{"formula": "CaZn(SeCN)4", "sg": "I-4", "xc": "DFT-r2SCAN", "mass per unit volume [g/cm^3]": 2.75, "formation energy ΔE_cp relative to the most competing phases [meV atom⁻¹]": 347, "cohesive energy [eV/atom]": 4.63}
{"formula": "MgHg2TeO6", "sg": "C2/m", "xc": "DFT-r2SCAN", "mass per unit volume [g/cm^3]": 9.03, "cohesive energy [eV/atom]": 3.42}